Simulation summary

At the DFT-r2SCAN level, M'-type erbium tantalate shows an electronic permittivity of 4.33, a lowest optical vibration at Γ of 104 cm⁻¹, a highest vibration at Γ, with the longitudinal shift of 828 cm⁻¹ and a mean frequency of the polar vibrations of 205 cm⁻¹. According to DFT-r2SCAN, HfZrF<sub>8</sub> in C2 has an electronic permittivity of 2.75, a lowest optical vibration of 76 cm⁻¹, a highest vibration at Γ, with the longitudinal shift of 601 cm⁻¹, a total width of the hyperbolic ranges of 242 cm⁻¹ and a lowest polar vibration of 172 cm⁻¹. At the DFT-r2SCAN level, Tl2HgBr4 in P4/mmm shows an electronic permittivity of 5.39, a lowest optical vibration at Γ of 14 cm⁻¹, a highest vibration at Γ, with the longitudinal shift of 207 cm⁻¹ and a mean frequency of the polar vibrations of 25 cm⁻¹. According to DFT-r2SCAN, Zn2CsCl5 in P31m has an electronic permittivity of 2.83. According to DFT-r2SCAN, CoTeCl in C2/m has an electronic permittivity of 10.17. At the DFT-r2SCAN level, Rb<sub>3</sub>Lu<sub>2</sub>(PO<sub>4</sub>)<sub>3</sub> in C2/c shows an electronic permittivity of 2.70, a lowest optical vibration at Γ of 26 cm⁻¹ and a highest vibration at Γ, with the longitudinal shift of 1145 cm⁻¹. At the DFT-r2SCAN level, rhombohedral sodium niobate in R3c shows an electronic permittivity of 4.78, a lowest optical vibration at Γ of 101 cm⁻¹, a highest vibration at Γ, with the longitudinal shift of 916 cm⁻¹, a lowest polar vibration of 101 cm⁻¹ and a static birefringence of 1.34. According to DFT-r2SCAN, copper(I) tetrabromoaluminate in P-42c has an electronic permittivity of 3.35, a lowest optical vibration of 44 cm⁻¹, a highest vibration at Γ, with the longitudinal shift of 410 cm⁻¹ and a frequency of Cu with the other atoms held of 106 cm⁻¹. According to DFT-r2SCAN, Ce<sub>2</sub>ZrO<sub>6</sub> in P-3m1 has an electronic permittivity of 6.48, a lowest optical vibration of 64 cm⁻¹, a highest vibration at Γ, with the longitudinal shift of 602 cm⁻¹, a largest principal refractive index of 2.57 and a largest principal Born charge of Zr of 6.26 e. According to DFT-r2SCAN, Tc<sub>5</sub>ZnGa<sub>3</sub>Si<sub>6</sub> in Cm has an electronic permittivity of 20.16, a lowest optical vibration at Γ of 130 cm⁻¹ and a highest vibration at Γ, with the longitudinal shift of 470 cm⁻¹. According to DFT-r2SCAN, monoclinic BaBiO3 in C2/m has an electronic permittivity of 8.43, a lowest optical vibration at Γ of 52 cm⁻¹, a highest vibration at Γ, with the longitudinal shift of 526 cm⁻¹ and a mean frequency of the polar vibrations of 135 cm⁻¹. Measurements on it find an electronic permittivity of 5.7. According to DFT-r2SCAN, TaCO<sub>4</sub> in Cmmm has an electronic permittivity of 3.42. At the DFT-r2SCAN level, o'-P2O5 in Pnma shows an electronic permittivity of 2.58, a lowest optical vibration of 60 cm⁻¹, a highest vibration at Γ, with the longitudinal shift of 1415 cm⁻¹ and a polar coupling factor 1/ε∞ − 1/ε0 of 0.207. According to DFT-r2SCAN, LiSCN in C2/m has an electronic permittivity of 2.95, a lowest optical vibration at Γ of -55 cm⁻¹ and a highest vibration at Γ, with the longitudinal shift of 2155 cm⁻¹. According to DFT-r2SCAN, strontium cyanamide in I4/mcm has an electronic permittivity of 3.59, a lowest optical vibration at Γ of 119 cm⁻¹, a highest vibration at Γ, with the longitudinal shift of 2108 cm⁻¹ and a mean frequency of the polar vibrations of 183 cm⁻¹. According to DFT-HSE06, CsPb2Ta3O10 in P4/mmm has an electronic permittivity of 4.40, a lowest optical vibration at Γ of -66 cm⁻¹ and a highest vibration at Γ, with the longitudinal shift of 959 cm⁻¹. At the DFT-r2SCAN level, magnesium hexafluorotitanate in Fm-3m shows an electronic permittivity of 2.14, a lowest optical vibration at Γ of -33 cm⁻¹ and a highest vibration at Γ, with the longitudinal shift of 738 cm⁻¹. At the DFT-r2SCAN level, RbBiSbF<sub>7</sub> in Pmn2<sub>1</sub> shows an electronic permittivity of 2.61, a lowest optical vibration at Γ of -29 cm⁻¹ and a highest vibration at Γ, with the longitudinal shift of 582 cm⁻¹. According to DFT-r2SCAN, tetragonal bismuth oxybromide has an electronic permittivity of 5.70, a lowest optical vibration at Γ of 53 cm⁻¹, a highest vibration at Γ, with the longitudinal shift of 522 cm⁻¹ and a least principal static permittivity of 7.26. According to DFT-r2SCAN, Ga4GeS4 in Pa-3 has an electronic permittivity of 7.48. According to DFT-r2SCAN, KCu<sub>3</sub>S<sub>2</sub> in C2/m has an electronic permittivity of 6.99, a lowest optical vibration at Γ of 64 cm⁻¹ and a highest vibration at Γ, with the longitudinal shift of 328 cm⁻¹. According to DFT-r2SCAN, Ca<sub>6</sub>ZrO<sub>8</sub> in Fm-3m has an electronic permittivity of 3.42, a lowest optical vibration at Γ of 120 cm⁻¹ and a highest vibration at Γ, with the longitudinal shift of 608 cm⁻¹. According to DFT-HSE06, Li<sub>2</sub>LaO<sub>2</sub>(OH) in P2<sub>1</sub>/m has an electronic permittivity of 2.97, a lowest optical vibration at Γ of 91 cm⁻¹ and a highest vibration at Γ, with the longitudinal shift of 3858 cm⁻¹. At the DFT-r2SCAN level, zircon-type holmium orthovanadate shows an electronic permittivity of 4.00, a lowest optical vibration of 93 cm⁻¹, a highest vibration at Γ, with the longitudinal shift of 972 cm⁻¹, a largest principal refractive index of 2.12 and a largest principal Born charge of V of 4.72 e. At the DFT-r2SCAN level, CsICl in I4/mmm shows an electronic permittivity of 3.25. At the DFT-r2SCAN level, KScCl<sub>4</sub> in Cmcm shows an electronic permittivity of 2.97. At the DFT-r2SCAN level, wollastonite-1A (calcium metasilicate) shows an electronic permittivity of 2.71, a lowest optical vibration at Γ of 81 cm⁻¹ and a highest vibration at Γ, with the longitudinal shift of 1135 cm⁻¹. At the DFT-r2SCAN level, RbPt2S3 in R-3m shows an electronic permittivity of 7.28, a lowest optical vibration at Γ of 39 cm⁻¹ and a highest vibration at Γ, with the longitudinal shift of 352 cm⁻¹. At the DFT-r2SCAN level, orthorhombic lithium indium diselenide shows an electronic permittivity of 5.27, a lowest optical vibration at Γ of 44 cm⁻¹, a highest vibration at Γ, with the longitudinal shift of 355 cm⁻¹ and a mean frequency of the polar vibrations of 151 cm⁻¹. According to DFT-r2SCAN, niobium oxyphosphate in P4<sub>2</sub>/mbc has an electronic permittivity of 3.10, a lowest optical vibration at Γ of -14 cm⁻¹ and a highest vibration at Γ, with the longitudinal shift of 1230 cm⁻¹. According to DFT-HSE06, CsNbMoO<sub>6</sub> in Imma has an electronic permittivity of 5.26, a lowest optical vibration at Γ of -338 cm⁻¹ and a highest vibration at Γ, with the longitudinal shift of 935 cm⁻¹. At the DFT-r2SCAN level, Rb<sub>6</sub>HgS<sub>4</sub> in P6<sub>3</sub>mc shows an electronic permittivity of 3.63.